DFT results

Calculations on a neutral Au-on-Pd antisite defect in Pd2Au intermetallic (I4/mmm, No. 139) (Pd-rich environment, 27 atoms per supercell) with hybrid DFT (HSE06) (remark: doubtful: it includes the strain energy of another functional's geometry) yield an E_form of 0.13 eV.

With optB88-vdW, we obtain for a neutral Cu vacancy (site 4 of 7) in Pd2Cu13 intermetallic (P-1, No. 2) (Cu-rich environment, 30 atoms per supercell) (remark: doubtful: it includes the strain energy of another functional's geometry) an E_form of 0.74 eV.

With r2SCAN+rVV10, we obtain for neutral interstitial He in rubidium calcium cadmium fluoride (Rb2CaCdF6) (Fm-3m, No. 225) (pure-element reservoirs, 40-atom supercell) (remark: doubtful: it includes the strain energy of another functional's geometry) an E_form of 0.45 eV.

With DFT (PBEsol), we obtain for a neutral Mg vacancy (next to 4 S) in Mg3Cd3S5Te (Cm) (36-atom cell, from the pure elements) an E_form of 5.33 eV.

Calculations on a neutral Se-on-Au antisite defect in ordered K0.5Na0.5AuSe (Amm2, No. 38) (pure-element reservoirs, 24-atom supercell) with DFT (r2SCAN) yield an E_form of 0.96 eV.

Calculations on a neutral Pt interstitial in Pt5PdSe12 (C2/m) (36-atom cell, from the pure elements) with HSE06+D3(BJ) (remark: doubtful: it includes the strain energy of another functional's geometry) yield an E_form of 1.70 eV.

With optPBE-vdW, we obtain for a neutral La vacancy (16-fold site) in La5Ru3Ga2 (I213) (40-atom cell, from the pure elements) (remark: doubtful: it includes the strain energy of another functional's geometry) an E_form of 2.73 eV.

Calculations on a neutral S-on-Se antisite defect (site 1 of 7) in ordered In0.5Ga0.5S0.125Se0.875 (P1, No. 1) (pure-element reservoirs, 32-atom supercell) with r2SCAN+D3(BJ) yield an E_form of -0.14 eV.

Calculations on a neutral Au vacancy (12-fold site) in LaAu9Zn3 intermetallic (P-1, No. 2) (pure-element reservoirs, 26-atom supercell) with r2SCAN+D3(BJ)-ATM+SOC (remark: doubtful: it includes the strain energy of another functional's geometry) yield an E_form of 0.79 eV.

Calculations on a neutral F vacancy (next to 1 Al and 1 Mg) in AlMgNa2F7 weberite (pure-element reservoirs, 44-atom supercell) with hybrid DFT (HSE06) yield an E_form of 6.89 eV.

Calculations on a neutral Ag-on-Y antisite defect (next to 4 Se and 2 Te) in AgYSeTe (Cmm2, No. 35) (pure-element reservoirs, 32-atom supercell) with r2SCAN+SOC (remark: doubtful: it includes the strain energy of another functional's geometry) yield an E_form of 5.92 eV.

With DFT (r2SCAN), we obtain for a neutral La vacancy (8-fold site) in La3Ir3Ga2 intermetallic (P21/m, No. 11) (pure-element reservoirs, 32-atom supercell) an E_form of 3.30 eV.

With hybrid DFT (HSE06), we obtain for a neutral Zn-on-Bi antisite defect in CuZnBi intermetallic (F-43m, No. 216) (pure-element reservoirs, 24-atom supercell) (remark: doubtful: it includes the strain energy of another functional's geometry) an E_form of 0.30 eV.

With hybrid DFT (HSE06), we obtain for a neutral F vacancy (site 1 of 2) in barium indium vanadium fluoride (BaInVF6) (P3m1, No. 156) (pure-element reservoirs, 27-atom supercell) (remark: doubtful: it includes the strain energy of another functional's geometry) an E_form of 5.16 eV.

With SevenNet-l3i5 (machine-learned potential), we obtain for neutral interstitial H in Al5GaP3As3 (Pm, No. 6) (pure-element reservoirs, 24-atom supercell) an E_form of 0.62 eV.

Calculations on the neutral C self-interstitial in ordered Hf0.5Ti1.5AlC (P3m1, No. 156) (pure-element reservoirs, 32-atom supercell) with r2SCAN-L (remark: doubtful: it includes the strain energy of another functional's geometry) yield an E_form of 0.90 eV.

Calculations on the neutral Mg self-interstitial in magnesium lead tin sulfide (MgPb2SnS4) (P-1, No. 2) (pure-element reservoirs, 32-atom supercell) with DFT (r2SCAN) (remark: doubtful) yield an E_form of 1.01 eV.

With hybrid DFT (HSE06), we obtain for a neutral Sb vacancy in B3PAsSb (Cm) (36-atom cell, from the pure elements) (remark: doubtful: it includes the strain energy of another functional's geometry) an E_form of 4.83 eV.

Calculations on a neutral Cu vacancy (13-fold site) in TaCu3 intermetallic (P4/mmm, No. 123) (Cu-rich environment, 32 atoms per supercell) with hybrid DFT (HSE06) (remark: doubtful: it includes the strain energy of another functional's geometry) yield an E_form of 1.21 eV.

With DFT (PBEsol), we obtain for a neutral Ga-on-Al antisite defect (site 1 of 3) in scandium gallium aluminum nitride (ScGa2Al3N6) (P3m1, No. 156) (pure-element reservoirs, 36-atom supercell) an E_form of 1.73 eV.

Calculations on a neutral In-on-Ga antisite (site 1 of 3) in InGaAsSb (Cm) (36-atom cell, from the pure elements) with DFT (r2SCAN) yield an E_form of 0.06 eV.

With PET-OMat-S (machine-learned potential), we obtain for a neutral Ag-on-Ir antisite defect in IrAg2Zn5 intermetallic (C2/m, No. 12) (pure-element reservoirs, 32-atom supercell) an E_form of 0.78 eV.

With MS-B86bl, we obtain for a neutral Sn vacancy (site 1 of 5) in Au6AgSn5 intermetallic (Pm, No. 6) (pure-element reservoirs, 24-atom supercell) (remark: doubtful: it includes the strain energy of another functional's geometry) an E_form of 1.21 eV.

Calculations on a neutral Ti vacancy (13-fold site) in Ti6NiBi2 intermetallic (P31m, No. 157) (pure-element reservoirs, 27-atom supercell) with DFT (r2SCAN) yield an E_form of 1.70 eV.

Calculations on the neutral Pt self-interstitial in Pt2Au13 intermetallic (P-1, No. 2) (Pt-rich environment, 30 atoms per supercell) with DFT (PBEsol) yield an E_form of 4.31 eV.

Calculations on a neutral Al vacancy (site 3 of 4) in IrCu2Al9 intermetallic (P4/mmm, No. 123) (pure-element reservoirs, 48-atom supercell) with DFT (PBEsol) yield an E_form of 0.67 eV.

Calculations on a neutral Te vacancy (site 5 of 5) in a sheet of In2Ga4Te5Se (36-atom cell, from the pure elements) with SevenNet-l3i5+D3(BJ) (machine-learned potential) yield an E_form of 1.64 eV.

With DFT (PBEsol), we obtain for a neutral Pt interstitial in Sr3NiPtO6 (R-3c) (44-atom cell, from the pure elements) an E_form of 3.34 eV.

With DFT (r2SCAN), we obtain for a neutral Ca-on-Y antisite defect (site 1 of 2) in calcium yttrium sulfide (Ca2Y3S6) (C2/m, No. 12) (pure-element reservoirs, 33-atom supercell) an E_form of -0.12 eV.

Calculations on a neutral O vacancy (2-fold site) in Ca2BaAs2O8 (R-3, No. 148) (pure-element reservoirs, 26-atom supercell) with SevenNet-l3i5 (machine-learned potential) yield an E_form of 2.37 eV.

Calculations on a neutral Sr vacancy in Sr2Zn7In intermetallic (P-4m2, No. 115) (pure-element reservoirs, 30-atom supercell) with hybrid DFT (HSE06) (remark: doubtful: it includes the strain energy of another functional's geometry) yield an E_form of 3.00 eV.

Calculations on a neutral Ge vacancy (site 2 of 13) in tin germanide (SnGe13) (P1, No. 1) (Sn-rich environment, 28 atoms per supercell) with hybrid DFT (HSE06) (remark: doubtful: it includes the strain energy of another functional's geometry) yield an E_form of 3.02 eV.